Formula	System	Theory	Remark	Shortest edge of the pseudocubic cell [Å]	Middle edge of the pseudocubic cell [Å]	Longest edge of the pseudocubic cell [Å]
m-Hf0.5Zr0.5O2 (space group P21/c) with substitutional La at 6.25% and Gd at 6.25% of cation sites plus charge-compensating vacancies at 3.12% of O sites	fully relaxed Hf14Zr14La2Gd2O62 supercell, one special quasi-random structure	r2SCAN	not checked against measurements	5.178	5.252	5.341